DFT results

When SrCuSn [#194] is calculated with PBEsol, the electronic DOS in a window of about ±0.2 eV centered on the Fermi energy is 0.907 states/eV per atom, the G_VRH is 19.54 GPa, the E_Hill is 51.50 GPa, the second-order elastic constant C11 is 90.26 GPa, the second-order elastic constant C12 is 53.23 GPa and the second-order elastic constant C13 is 35.12 GPa.
When Ba8CuAu3 [#12] is calculated with PET-MAD-S 1.6 (machine-learned potential), the G_VRH is 10.24 GPa, the E_Hill is 26.42 GPa, the highest Γ-point phonon frequency of the simulation cell is 102.8 cm-1, the enthalpy of mixing ΔH_mix from the I4/mmm end members Ba2Cu and Ba2Au is -1.838 meV/atom, the ν_VRH is 0.290 and the isotropic aggregate VP is 2.430 km s⁻¹.
We ran r2SCAN on TaAg2Cu3 [P4mm] (at 8 GPa) and found that its wavenumber of the lowest-lying optical phonon at the Brillouin zone centre (negative if imaginary) is 80.96 cm-1.
We ran PBEsol on BaAl2H2 [P-3m1] (remark: without LO-TO splitting) and found that its top zone-centre optical mode is 1379 cm-1.
We ran SevenNet-0 (machine-learned potential) on TiTaCo2Ge2 [#99] (remark: doubtful: it relaxed to a cell whose proportions differ from the given one's by over 8%) and found that its heat of formation is -0.53 eV per atom.
When Cs2SrCaH6 [#225] is calculated with PBEsol, the electron effective mass is 0.43 m0.
When TiPtCu4 [#216] is calculated with LDA, the mean atomic volume is 12.1 Å3/atom.
When Co4Ga3Ge [P4/mmm] (+0.5% uniaxial strain along [110]) is calculated with PET-OMat-S (machine-learned potential), the mean atomic volume is 12.1 Å3/atom.